Simulation summary

## O vacancy with added H near the amorphous SiO₂/amorphous InGaZnO₄ interface, within non-crystalline InGaZnO₄, 1.3 Å from interface no. 1
HSE06 results
remark: one site in one model; a lower structure may be missing; the passivant doesn't stay bonded at the defect; includes a wider rearrangement of the stack; not checked against measurements
binding energy of H relative to interstitial H at 6.0 Å into the amorphous InGaZnO₄, positive for bound, E_F at the a-InGaZnO₄ VBM: 0.10 eV
binding energy versus interstitial H 6.0 Å into amorphous InGaZnO₄, positive if bound, E_F at the center of the a-InGaZnO₄ band gap: 0.10 eV
H binding energy relative to interstitial H 6.0 Å into a-InGaZnO₄, positive if bound, E_F at the CBM of a-InGaZnO₄: 0.10 eV